Relaxed structures from a DFT study of interstitial H near the interface of amorphous Al2O3 on bixbyite In2O3(001)

They can include metastable forms and reference structures, such as a clean host or a free molecule. Learned potentials proposed many of the starting structures, and made any amorphous part.

A periodic cell (Al44HIn48O138, net moment 1 μB), relaxed in r2SCAN:
231
Lattice="10.1571 0 0 0 10.1571 0 0 0 26.5713" pbc="T T T"
O 9.613 3.249 0.025
O 2.105 4.558 0.091
O 3.891 9.482 0.26
H 2.577 5.207 0.627
In 2.686 7.891 1.021
In 0.18 9.838 1.027
In 7.835 2.694 1.086
In 0.015 4.953 1.124
In 5.288 0.564 1.246
In 2.687 2.646 1.245
In 7.641 7.77 1.15
In 5.4 5.448 1.312
O 9.3 1.245 2.05
O 1.239 6.412 2.06
O 6.31 9.099 2.131
O 4.137 4.034 2.158
O 4.011 6.8 2.3
O 1.697 9.216 2.4
O 3.672 1.291 2.548
O 1.332 3.654 2.527
O 8.679 4.118 2.473
O 6.824 6.351 2.533
O 9.093 8.663 2.463
O 6.492 1.768 2.603
In 7.819 0.131 3.328
In 2.663 5.232 3.347
In 9.968 2.667 3.661
In 0.478 7.758 3.653
In 5.535 7.774 3.696
In 4.915 2.678 3.765
In 2.663 0.151 4.034
In 7.788 5.222 4.093
O 1.355 1.731 4.797
O 6.437 3.677 4.829
O 9.108 6.808 4.797
O 3.994 8.716 4.755
O 8.749 1.272 4.85
O 3.657 4.124 4.885
O 1.717 6.362 4.852
O 6.794 9.196 4.856
O 9.223 4.022 5.237
O 6.321 6.438 5.242
O 1.244 9.109 5.202
O 4.101 1.335 5.275
In 0.15 0.496 6.225
In 2.688 2.697 6.244
In 7.78 2.69 6.238
In 0.153 5.577 6.237
In 2.671 7.773 6.232
In 7.763 7.78 6.228
In 5.231 9.967 6.229
In 5.226 4.898 6.259
O 6.344 1.359 7.181
O 1.271 4.04 7.202
O 4.096 6.434 7.194
O 9.193 9.113 7.183
O 3.644 9.202 7.544
O 1.719 1.265 7.57
O 9.121 1.721 7.633
O 6.808 4.122 7.555
O 8.733 6.35 7.552
O 1.338 6.809 7.643
O 6.413 8.745 7.629
O 4.032 3.659 7.667
In 7.763 0.156 8.417
In 2.684 5.234 8.448
In 0.504 2.687 8.77
In 5.576 2.693 8.787
In 4.871 7.784 8.764
In 9.954 7.776 8.78
In 2.678 0.151 9.114
In 7.773 5.239 9.101
O 6.425 6.821 9.845
O 6.797 1.268 9.94
O 4.018 1.715 9.92
O 9.117 3.647 9.862
O 1.337 8.744 9.899
O 1.719 4.105 9.98
O 3.643 6.373 9.965
O 8.729 9.201 9.95
O 6.377 4.053 10.303
O 9.192 6.421 10.333
O 4.098 9.139 10.321
O 1.248 1.341 10.355
In 5.205 0.515 11.333
In 2.684 2.652 11.348
In 7.798 2.693 11.285
In 0.137 4.857 11.301
In 5.258 5.594 11.283
In 2.693 7.81 11.311
In 7.733 7.781 11.301
In 0.126 9.976 11.335
O 4.144 4.015 12.15
O 1.239 6.412 12.302
O 6.29 9.118 12.257
O 9.179 1.345 12.395
O 6.43 1.807 12.618
O 8.762 4.1 12.642
O 6.803 6.345 12.618
O 1.354 3.619 12.742
O 4.039 6.857 12.69
O 9.104 8.744 12.667
O 1.694 9.163 12.69
O 3.634 1.274 12.834
In 2.731 5.245 13.341
In 7.663 0.111 13.474
In 4.929 2.718 13.846
In 0.413 7.691 13.805
In 10.011 2.691 13.93
In 5.529 7.718 13.953
In 7.867 5.284 14.156
In 2.612 0.029 14.303
O 3.767 4.185 14.784
O 8.931 6.942 14.885
O 7.003 8.913 14.925
O 4.205 9.017 15.029
O 5.861 1.207 15.129
O 1.099 1.365 15.082
O 6.679 3.592 15.068
O 8.706 1.109 15.223
O 2.068 6.245 15.17
O 9.3 4.098 15.347
O 6.129 6.156 15.306
O 1.141 8.847 15.474
Al 7.274 2.034 15.747
Al 8.01 8.008 15.993
Al 0.008 0.138 16.097
Al 4.874 0.119 16.094
O 3.412 1.133 16.25
Al 3.02 4.877 16.228
Al 6.043 4.741 16.307
O 1.568 3.822 16.452
Al 1.643 7.29 16.598
Al 1.989 2.05 16.736
Al 10.143 4.708 16.749
O 9.177 9.014 16.935
O 4.606 4.111 17.126
O 0.103 6.451 17.194
O 0.718 1.007 17.527
O 7.232 2.161 17.483
O 7.438 4.869 17.466
O 2.811 6.117 17.519
O 7.135 7.576 17.468
O 5.801 9.989 17.545
O 1.478 8.368 18.087
O 9.697 3.834 18.313
Al 9.872 8.001 18.341
O 2.525 2.797 18.501
Al 7.933 3.414 18.549
Al 7.501 6.257 18.552
Al 5.985 8.413 18.615
Al 6.62 0.933 18.677
Al 4.222 3.343 18.674
O 4.291 8.25 18.763
Al 0.854 0.57 19.24
Al 2.958 5.879 19.245
Al 1.037 3.484 19.279
Al 2.752 8.643 19.277
O 5.077 1.909 19.434
O 8.928 6.848 19.5
O 6.252 6.778 19.643
O 9.824 9.412 19.62
O 6.969 9.592 19.644
O 2.543 0.188 19.709
O 4.262 4.794 19.68
O 7.873 1.858 19.831
O 6.783 4.074 19.754
O 1.576 4.976 20.011
O 0.412 2.047 20.128
O 2.483 7.226 20.348
Al 4.016 0.922 20.735
Al 5.781 5.396 20.694
Al 8.397 9.601 20.691
Al 6.429 2.64 20.894
Al 9.172 2.235 21.324
Al 8.58 6.629 21.287
Al 1.654 6.105 21.576
O 5.666 1.158 21.677
O 3.063 1.958 21.849
O 7.299 5.595 21.836
O 7.983 8.257 21.812
O 3.753 9.521 21.789
O 9.149 0.518 21.936
O 5.443 3.874 21.923
O 4.543 6.199 21.877
O 7.738 2.884 22.09
O 10.077 6.067 22.055
O 0.067 3.411 22.22
Al 3.946 7.816 22.277
O 2.394 4.667 22.567
Al 1.705 2.868 22.656
Al 4.184 4.689 22.814
O 2.341 7.32 22.829
Al 2.958 0.393 23.047
Al 7.024 4.191 23.082
O 1.328 1.141 23.278
Al 7.052 8.307 23.339
Al 10.048 0.15 23.427
Al 5.864 1.185 23.42
Al 10.006 4.825 23.447
O 5.289 7.991 23.577
O 0.078 8.653 23.957
O 7.025 10.019 23.954
O 4.252 0.99 24.14
O 6.296 2.712 24.178
O 8.42 4.636 24.203
O 5.962 5.394 24.223
O 1.157 3.53 24.426
O 7.951 7.291 24.445
Al 1.756 7.859 24.439
O 2.626 9.418 24.441
O 3.846 4.096 24.532
O 0.745 6.081 24.607
O 9.374 1.102 24.819
Al 2.268 5.002 24.889
Al 5.014 6.795 24.877
Al 7.458 5.719 25.311
O 3.269 6.638 25.27
Al 9.534 7.624 25.332
Al 7.921 0.289 25.425
Al 5.193 3.235 25.427
Al 0.385 2.297 25.47
Al 3.29 0.478 25.628
O 6.074 6.82 26.332
O 1.008 8.14 26.264
O 8.665 9.066 26.283
O 1.645 1.294 26.354
O 4.239 2.042 26.441
O 6.943 1.123 26.55
O 6.392 4.094 26.568
O 8.802 6.291 26.566

A periodic cell (Al44HIn48O138, charge +1), relaxed in r2SCAN:
231
Lattice="10.1571 0 0 0 10.1571 0 0 0 26.5713" pbc="T T T"
O 9.61 3.245 0.031
O 6.365 4.068 0.04
O 8.807 6.297 0.005
O 2.104 4.549 0.103
O 3.889 9.492 0.273
H 2.57 5.202 0.637
In 2.696 7.882 0.994
In 0.187 9.841 1.02
In 7.831 2.695 1.084
In 0.014 4.951 1.115
In 7.637 7.777 1.147
In 5.286 0.574 1.244
In 2.682 2.648 1.244
In 5.399 5.453 1.311
O 9.304 1.242 2.054
O 1.243 6.404 2.053
O 6.31 9.105 2.134
O 4.129 4.045 2.164
O 4.01 6.803 2.298
O 1.704 9.207 2.396
O 1.33 3.652 2.533
O 8.679 4.121 2.473
O 6.82 6.356 2.538
O 9.095 8.664 2.464
O 3.669 1.3 2.552
O 6.489 1.768 2.61
In 7.821 0.131 3.324
In 2.659 5.23 3.344
In 0.484 7.759 3.643
In 9.964 2.667 3.659
In 5.541 7.779 3.693
In 4.911 2.681 3.766
In 2.663 0.149 4.029
In 7.788 5.225 4.092
O 3.996 8.714 4.745
O 8.748 1.275 4.844
O 1.354 1.729 4.791
O 6.434 3.682 4.821
O 1.719 6.366 4.84
O 9.113 6.809 4.786
O 3.655 4.126 4.88
O 6.796 9.197 4.852
O 9.221 4.025 5.231
O 6.32 6.44 5.237
O 1.246 9.111 5.194
O 4.099 1.331 5.269
In 0.152 0.498 6.223
In 2.688 2.696 6.244
In 7.779 2.693 6.237
In 0.152 5.58 6.236
In 2.671 7.775 6.229
In 7.765 7.781 6.226
In 5.231 9.967 6.229
In 5.228 4.898 6.261
O 6.346 1.361 7.169
O 1.272 4.042 7.189
O 4.093 6.435 7.182
O 9.193 9.114 7.17
O 6.81 4.124 7.545
O 8.731 6.351 7.541
O 3.643 9.203 7.532
O 1.72 1.264 7.561
O 9.123 1.723 7.621
O 1.334 6.811 7.628
O 6.412 8.745 7.619
O 4.034 3.658 7.656
In 7.764 0.157 8.417
In 2.683 5.235 8.446
In 0.504 2.687 8.771
In 5.575 2.694 8.789
In 4.871 7.785 8.765
In 9.954 7.776 8.78
In 2.677 0.151 9.114
In 7.773 5.239 9.102
O 6.426 6.822 9.835
O 6.796 1.271 9.93
O 4.016 1.715 9.909
O 9.115 3.646 9.853
O 1.34 8.743 9.887
O 8.732 9.2 9.938
O 1.717 4.104 9.967
O 3.643 6.375 9.951
O 1.248 1.34 10.345
O 6.375 4.055 10.291
O 9.194 6.419 10.32
O 4.098 9.14 10.31
In 5.202 0.515 11.336
In 2.684 2.651 11.348
In 7.798 2.694 11.286
In 0.136 4.856 11.302
In 5.259 5.594 11.285
In 2.692 7.811 11.311
In 7.734 7.781 11.303
In 0.128 9.976 11.337
O 4.142 4.015 12.142
O 6.292 9.119 12.249
O 1.24 6.413 12.291
O 9.176 1.345 12.387
O 6.425 1.808 12.611
O 8.759 4.101 12.634
O 6.804 6.343 12.61
O 1.35 3.618 12.731
O 4.04 6.856 12.68
O 9.106 8.741 12.659
O 1.695 9.164 12.682
O 3.634 1.273 12.824
In 2.729 5.245 13.339
In 7.662 0.11 13.477
In 0.416 7.687 13.807
In 4.929 2.715 13.852
In 10.011 2.689 13.931
In 5.528 7.716 13.955
In 7.865 5.282 14.157
In 2.611 0.029 14.304
O 3.763 4.183 14.779
O 8.93 6.942 14.878
O 7.003 8.909 14.923
O 4.205 9.016 15.021
O 5.867 1.2 15.125
O 1.098 1.365 15.077
O 6.677 3.589 15.069
O 8.706 1.11 15.218
O 2.063 6.246 15.162
O 9.3 4.099 15.341
O 6.129 6.151 15.299
O 1.142 8.848 15.472
Al 7.275 2.033 15.749
Al 8.012 8.007 15.993
Al 0.009 0.137 16.097
Al 4.873 0.117 16.09
O 3.414 1.136 16.236
Al 3.02 4.873 16.227
Al 6.044 4.74 16.309
O 1.567 3.821 16.449
Al 1.643 7.287 16.597
Al 1.991 2.051 16.734
Al 10.142 4.709 16.746
O 9.178 9.014 16.935
O 4.604 4.11 17.124
O 0.099 6.452 17.19
O 0.723 1.006 17.526
O 7.232 2.154 17.487
O 7.436 4.865 17.47
O 2.811 6.116 17.513
O 7.133 7.573 17.467
O 5.779 9.982 17.554
O 1.483 8.362 18.09
O 9.697 3.834 18.311
Al 9.875 8.003 18.342
O 2.527 2.798 18.5
Al 7.934 3.41 18.55
Al 7.511 6.257 18.551
Al 5.982 8.403 18.618
Al 6.614 0.927 18.678
Al 4.222 3.345 18.675
O 4.288 8.206 18.775
Al 0.859 0.577 19.241
Al 2.977 5.899 19.242
Al 1.041 3.493 19.273
Al 2.755 8.644 19.28
O 5.079 1.912 19.441
O 8.935 6.848 19.503
O 9.828 9.417 19.62
O 6.966 9.588 19.644
O 2.552 0.189 19.707
O 4.268 4.797 19.683
O 6.27 6.775 19.655
O 7.875 1.85 19.838
O 6.793 4.069 19.765
O 1.582 4.991 19.999
O 0.419 2.055 20.133
O 2.493 7.235 20.37
Al 4.015 0.92 20.737
Al 5.792 5.391 20.697
Al 8.398 9.603 20.687
Al 6.43 2.633 20.896
Al 9.166 2.233 21.321
Al 8.577 6.629 21.287
Al 1.649 6.098 21.566
O 5.66 1.152 21.683
O 7.984 8.258 21.816
O 3.747 9.515 21.8
O 9.153 0.516 21.938
O 3.058 1.951 21.857
O 5.445 3.865 21.933
O 7.303 5.593 21.853
O 4.548 6.187 21.883
O 7.732 2.872 22.103
O 10.078 6.071 22.063
O 0.056 3.405 22.232
Al 3.944 7.805 22.268
O 2.376 4.651 22.548
Al 1.694 2.861 22.65
Al 4.156 4.671 22.781
O 2.358 7.288 22.859
Al 2.96 0.395 23.052
Al 7.026 4.187 23.092
O 1.329 1.147 23.307
Al 7.046 8.308 23.335
Al 10.045 0.155 23.427
Al 5.863 1.189 23.422
Al 10.01 4.825 23.445
O 5.286 7.977 23.585
O 0.085 8.659 23.965
O 7.017 10.017 23.961
O 4.251 0.996 24.149
O 6.298 2.71 24.196
O 8.431 4.637 24.214
O 5.984 5.388 24.264
O 1.158 3.54 24.437
Al 1.752 7.868 24.438
O 3.844 4.127 24.524
O 7.957 7.308 24.454
O 2.628 9.418 24.452
O 0.75 6.094 24.627
O 9.369 1.1 24.827
Al 2.264 5.011 24.903
Al 5.016 6.787 24.889
Al 7.481 5.74 25.299
Al 9.539 7.635 25.336
Al 7.915 0.289 25.426
Al 5.185 3.25 25.425
O 3.276 6.65 25.353
Al 0.381 2.298 25.464
Al 3.289 0.481 25.631
O 1.002 8.159 26.279
O 8.667 9.073 26.294
O 1.629 1.289 26.378
O 4.225 2.052 26.442
O 6.081 6.826 26.351
O 6.946 1.115 26.566

A periodic cell (Al44HIn48O138, charge +1), relaxed in r2SCAN:
231
Lattice="10.1571 0 0 0 10.1571 0 0 0 26.5713" pbc="T T T"
O 1.946 4.513 0.197
O 3.851 9.391 0.341
O 6.239 3.691 0.455
In 2.6 7.731 0.95
In 0.08 4.929 1.029
In 0.203 9.782 1.084
In 7.987 2.526 1.191
In 2.666 2.774 1.21
H 5.713 3.294 1.182
In 5.161 5.532 1.177
In 7.612 7.695 1.159
In 5.251 0.482 1.277
O 1.149 6.403 2.132
O 6.302 9.036 2.142
O 9.351 1.177 2.158
O 4.207 3.998 2.197
O 3.923 6.791 2.349
O 1.7 9.125 2.426
O 3.636 1.316 2.541
O 8.735 4.099 2.457
O 6.713 6.273 2.475
O 9.055 8.616 2.473
O 6.478 1.686 2.629
O 1.348 3.611 2.651
In 2.611 5.21 3.333
In 7.814 0.069 3.369
In 9.98 2.67 3.728
In 0.461 7.729 3.673
In 5.498 7.725 3.688
In 4.886 2.645 3.788
In 2.641 0.131 4.002
In 7.757 5.194 4.031
O 1.341 1.69 4.844
O 6.422 3.651 4.822
O 9.069 6.781 4.792
O 3.984 8.702 4.756
O 8.726 1.254 4.879
O 3.634 4.116 4.894
O 1.704 6.336 4.885
O 6.765 9.157 4.866
O 6.303 6.409 5.221
O 1.229 9.094 5.214
O 4.073 1.309 5.284
O 9.183 4.021 5.253
In 0.14 0.481 6.246
In 2.671 2.689 6.249
In 7.758 2.684 6.245
In 5.204 4.884 6.247
In 0.13 5.571 6.238
In 2.654 7.765 6.23
In 7.736 7.753 6.226
In 5.209 9.949 6.226
O 6.318 1.352 7.183
O 1.252 4.039 7.208
O 4.087 6.431 7.195
O 9.164 9.104 7.178
O 3.623 9.198 7.547
O 1.702 1.271 7.591
O 9.104 1.722 7.648
O 6.787 4.123 7.559
O 8.718 6.35 7.558
O 6.396 8.737 7.627
O 4.013 3.657 7.671
O 1.32 6.808 7.65
In 7.737 0.159 8.413
In 2.672 5.242 8.445
In 0.485 2.701 8.778
In 5.564 2.707 8.789
In 4.85 7.79 8.765
In 9.942 7.786 8.774
In 2.672 0.17 9.119
In 7.757 5.251 9.106
O 6.412 6.836 9.844
O 6.788 1.291 9.943
O 4.005 1.745 9.934
O 9.11 3.677 9.874
O 1.322 8.765 9.889
O 8.717 9.22 9.941
O 1.704 4.133 9.989
O 3.626 6.388 9.969
O 6.359 4.075 10.312
O 9.187 6.443 10.336
O 4.085 9.162 10.32
O 1.247 1.374 10.363
In 5.189 0.547 11.331
In 7.789 2.729 11.285
In 0.14 4.897 11.314
In 5.251 5.627 11.295
In 2.676 7.835 11.307
In 7.723 7.806 11.291
In 0.114 10.009 11.311
In 2.672 2.697 11.356
O 4.13 4.059 12.177
O 6.28 9.154 12.234
O 1.234 6.45 12.345
O 9.184 1.394 12.38
O 6.42 1.839 12.623
O 6.805 6.384 12.62
O 8.761 4.141 12.658
O 4.029 6.903 12.691
O 9.094 8.784 12.652
O 1.682 9.215 12.661
O 1.367 3.675 12.772
O 3.622 1.338 12.852
In 7.674 0.164 13.424
In 2.735 5.298 13.397
In 4.934 2.789 13.839
In 0.409 7.765 13.808
In 9.991 2.763 13.936
In 5.508 7.782 13.937
In 7.893 5.347 14.17
In 2.55 0.107 14.277
O 3.904 4.349 14.833
O 8.94 7.012 14.905
O 6.975 9.003 14.876
O 4.154 9.103 15.011
O 1.078 1.466 15.106
O 6.739 3.619 15.066
O 8.691 1.163 15.198
O 5.811 1.31 15.178
O 2.125 6.33 15.243
O 6.129 6.205 15.274
O 9.375 4.202 15.379
O 1.113 8.954 15.438
Al 7.269 2.051 15.779
Al 7.997 8.117 15.932
Al 4.773 0.23 16.061
Al 10.143 0.222 16.101
Al 6.007 4.763 16.229
O 3.353 1.244 16.313
Al 3.107 5.006 16.296
O 1.657 3.945 16.458
Al 1.732 7.388 16.651
Al 1.914 2.153 16.76
Al 0.1 4.828 16.759
O 9.131 9.098 16.914
O 4.646 4.121 17.161
O 0.199 6.557 17.251
O 7.042 7.666 17.341
O 7.465 4.91 17.368
O 0.613 1.137 17.547
O 7.345 2.129 17.547
O 5.648 10.024 17.515
O 3.057 6.282 17.589
O 1.453 8.603 17.981
Al 9.856 8.144 18.321
Al 8.03 3.541 18.411
O 9.801 4.011 18.381
Al 7.458 6.343 18.371
O 2.425 2.832 18.535
Al 5.877 8.473 18.454
Al 4.149 3.243 18.593
Al 6.546 0.901 18.693
O 4.205 8.249 18.946
O 5.945 6.512 19.228
Al 0.741 0.73 19.277
Al 3.827 6.438 19.283
Al 2.593 8.78 19.284
O 5.02 1.852 19.386
O 8.771 6.982 19.411
Al 1.098 3.609 19.476
O 6.84 9.457 19.552
O 9.746 9.529 19.617
O 6.926 3.946 19.712
O 4.212 4.594 19.715
O 2.438 0.299 19.781
O 7.719 1.481 20.03
O 2.211 7.276 20.102
O 0.279 2.193 20.207
O 1.824 4.734 20.646
Al 5.904 5.295 20.596
Al 8.232 9.885 20.634
Al 3.939 1.026 20.761
Al 6.5 2.583 20.905
O 4.389 6.359 21.196
Al 8.5 6.841 21.212
Al 1.556 6.341 21.421
O 3.099 2.439 21.534
Al 3.624 4.237 21.494
Al 9.307 2.295 21.624
O 5.558 1.229 21.729
O 7.257 5.737 21.696
O 5.448 3.944 21.791
O 7.849 8.425 21.762
O 3.75 9.5 21.773
O 10.003 6.194 21.929
O 9.153 0.555 22.026
O 7.781 2.986 22.1
Al 4 7.739 22.199
O 0.219 3.402 22.573
O 2.364 7.303 22.738
Al 1.903 2.811 22.919
O 1.478 0.945 22.956
Al 6.918 4.25 23.057
O 2.827 4.459 23.095
Al 2.938 0.007 23.184
Al 9.967 4.997 23.334
Al 6.91 8.355 23.299
Al 10.15 0.058 23.386
Al 5.718 1.2 23.468
O 5.213 7.752 23.512
O 0.133 8.552 23.923
O 6.874 10.043 23.98
O 4.095 0.936 24.126
O 8.431 4.741 24.096
O 6.163 2.732 24.2
O 6.12 5.383 24.17
O 7.958 7.472 24.378
O 0.884 5.848 24.483
Al 1.762 7.635 24.462
O 2.537 9.279 24.602
O 1.691 3.005 24.697
O 9.465 1.01 24.778
Al 4.845 6.37 24.871
Al 2.402 4.786 25.024
Al 7.535 5.922 25.126
O 3.148 6.762 25.344
Al 7.903 0.319 25.382
Al 9.468 7.804 25.378
Al 0.447 2.17 25.591
Al 5.178 3.14 25.579
O 4.207 4.597 25.562
Al 3.195 0.393 25.749
O 6.073 6.701 26.259
O 0.886 8.044 26.294
O 8.614 9.13 26.322
O 4.167 1.91 26.446
O 6.932 1.119 26.549
O 9.554 3.175 26.537
O 8.793 6.336 26.469
O 1.55 1.071 26.556

A periodic cell (Al44HIn48O138, charge -1), relaxed in r2SCAN:
231
Lattice="10.1571 0 0 0 10.1571 0 0 0 26.5713" pbc="T T T"
O 9.72 3.22 0.048
O 7.03 1.147 0.052
O 6.856 4.159 0.14
O 8.886 6.314 0.07
O 2.065 4.549 0.176
O 3.892 9.576 0.299
In 2.732 7.842 0.961
In 0.194 9.815 1.031
In 0.176 4.944 1.118
In 7.601 7.77 1.123
In 5.319 0.639 1.233
In 8 2.678 1.151
In 2.822 2.841 1.157
In 5.383 5.447 1.279
O 9.399 1.227 2.11
O 1.262 6.461 2.132
O 6.314 9.131 2.147
O 4.26 4.059 2.326
O 4.038 6.838 2.373
O 1.734 9.213 2.4
O 3.695 1.364 2.535
O 8.825 4.127 2.54
O 9.086 8.664 2.476
O 1.444 3.653 2.628
O 6.83 6.353 2.553
O 6.56 1.771 2.658
In 7.848 0.129 3.325
In 2.716 5.266 3.333
In 0.504 7.772 3.638
In 10.052 2.692 3.688
In 5.552 7.778 3.675
In 4.954 2.681 3.788
In 2.696 0.173 3.976
In 7.825 5.228 4.071
O 1.391 1.717 4.841
O 9.14 6.817 4.813
O 4.029 8.741 4.773
O 8.786 1.278 4.866
O 6.475 3.691 4.855
O 1.753 6.366 4.884
O 6.824 9.201 4.873
O 3.675 4.15 4.957
O 1.277 9.12 5.201
O 4.125 1.339 5.288
O 9.246 4.032 5.287
O 6.346 6.447 5.259
In 0.178 0.494 6.22
In 2.717 2.708 6.248
In 7.809 2.693 6.234
In 0.185 5.593 6.232
In 2.693 7.784 6.218
In 7.782 7.78 6.218
In 5.252 9.964 6.217
In 5.248 4.906 6.26
O 6.364 1.359 7.187
O 1.289 4.048 7.221
O 4.114 6.442 7.21
O 9.213 9.116 7.19
O 1.738 1.275 7.589
O 9.138 1.717 7.647
O 6.822 4.115 7.573
O 8.75 6.357 7.565
O 6.431 8.747 7.639
O 3.66 9.205 7.556
O 4.048 3.663 7.704
O 1.358 6.823 7.659
In 7.778 0.157 8.413
In 2.698 5.239 8.448
In 0.517 2.692 8.769
In 5.591 2.69 8.788
In 4.881 7.789 8.762
In 9.961 7.775 8.78
In 2.686 0.151 9.117
In 7.78 5.24 9.101
O 6.805 1.263 9.948
O 4.027 1.712 9.933
O 9.122 3.641 9.868
O 6.426 6.819 9.851
O 1.34 8.749 9.904
O 1.725 4.108 9.99
O 3.648 6.375 9.973
O 8.733 9.199 9.957
O 6.383 4.053 10.314
O 9.191 6.419 10.339
O 4.102 9.137 10.329
O 1.25 1.34 10.367
In 5.207 0.515 11.34
In 7.796 2.69 11.291
In 0.131 4.848 11.301
In 5.257 5.592 11.286
In 2.693 7.811 11.311
In 7.734 7.779 11.306
In 0.128 9.972 11.343
In 2.681 2.65 11.35
O 4.14 4.013 12.155
O 1.235 6.41 12.278
O 6.29 9.116 12.26
O 9.174 1.339 12.404
O 6.424 1.804 12.628
O 8.749 4.1 12.645
O 6.794 6.346 12.623
O 1.342 3.612 12.744
O 4.031 6.854 12.695
O 9.105 8.736 12.673
O 1.692 9.154 12.696
O 3.621 1.272 12.842
In 2.714 5.247 13.331
In 7.661 0.102 13.482
In 0.411 7.663 13.812
In 4.913 2.713 13.855
In 9.996 2.692 13.94
In 5.517 7.713 13.964
In 7.841 5.276 14.167
In 2.591 0.027 14.317
O 3.734 4.187 14.779
O 8.905 6.941 14.881
O 6.99 8.907 14.931
O 4.184 9.004 15.034
O 5.827 1.191 15.135
O 1.071 1.363 15.095
O 6.65 3.577 15.078
O 1.976 6.246 15.131
O 8.677 1.105 15.234
O 9.278 4.103 15.338
O 6.09 6.131 15.301
O 1.11 8.85 15.47
Al 7.237 2.015 15.762
Al 8.002 8.008 16.003
Al 4.846 0.103 16.111
Al 10.142 0.129 16.114
O 3.38 1.114 16.249
Al 2.986 4.861 16.224
Al 6.005 4.725 16.321
O 1.536 3.815 16.462
Al 1.598 7.289 16.59
Al 1.961 2.034 16.76
Al 10.104 4.698 16.759
O 9.157 9.009 16.951
O 4.563 4.077 17.123
O 0.061 6.443 17.2
O 0.691 0.987 17.545
O 7.171 2.144 17.492
O 7.399 4.857 17.471
O 2.812 6.148 17.455
O 7.115 7.568 17.461
O 5.768 9.973 17.565
O 1.444 8.373 18.071
O 9.63 3.778 18.274
Al 9.849 7.995 18.377
O 2.482 2.754 18.494
Al 7.501 6.253 18.546
Al 7.875 3.39 18.565
Al 5.955 8.387 18.632
Al 6.583 0.92 18.71
Al 4.171 3.318 18.685
O 4.256 8.217 18.763
Al 0.976 3.463 19.242
Al 2.895 5.887 19.194
Al 0.821 0.553 19.27
Al 2.718 8.626 19.279
O 5.037 1.887 19.452
O 8.895 6.847 19.535
O 6.245 6.765 19.62
O 2.513 0.157 19.731
O 4.187 4.785 19.656
O 9.783 9.396 19.653
O 6.936 9.573 19.666
O 7.822 1.868 19.838
O 6.727 4.07 19.759
O 1.43 5.039 19.794
O 0.37 2.039 20.134
O 2.364 7.22 20.301
Al 5.769 5.404 20.682
Al 4.006 0.873 20.765
Al 8.345 9.55 20.751
Al 6.351 2.654 20.933
Al 9.094 2.219 21.335
Al 8.521 6.617 21.346
Al 1.569 6.104 21.496
O 5.628 1.157 21.718
O 4.51 6.274 21.71
O 3.025 1.903 21.824
O 3.752 9.482 21.838
O 5.36 3.898 21.929
O 7.239 5.58 21.884
O 7.899 8.228 21.885
O 9.088 0.504 21.955
O 7.663 2.876 22.105
O 2.292 4.529 22.116
O 10.039 6.054 22.066
O 10.133 3.379 22.217
Al 3.951 7.795 22.395
Al 1.643 2.857 22.549
Al 3.968 4.779 22.517
O 2.339 7.23 22.87
Al 2.915 0.406 23.053
Al 7.021 4.168 23.164
O 1.282 1.158 23.256
Al 10.017 0.158 23.446
Al 5.809 1.188 23.482
Al 10.043 4.8 23.462
Al 6.977 8.211 23.471
O 5.244 7.742 23.695
O 0.068 8.663 23.957
O 6.937 9.97 24.023
O 4.183 1.038 24.144
O 6.296 2.683 24.247
O 8.492 4.587 24.228
O 3.715 4.967 24.23
O 1.226 3.613 24.333
O 2.605 9.437 24.431
O 6.095 5.143 24.479
O 7.979 7.212 24.49
Al 1.748 7.89 24.475
O 0.708 6.154 24.661
O 9.386 1.122 24.838
Al 4.843 6.416 24.955
Al 2.196 5.183 25.14
Al 7.92 0.308 25.438
Al 0.476 2.346 25.428
Al 9.536 7.625 25.36
Al 7.573 5.629 25.458
Al 3.282 0.499 25.629
Al 5.53 3.49 25.616
O 3.135 6.904 25.582
O 1.755 1.37 26.289
O 6.083 6.811 26.347
O 0.945 8.237 26.312
O 8.63 9.071 26.286
O 4.43 2.217 26.445
H 4.493 4.725 26.351
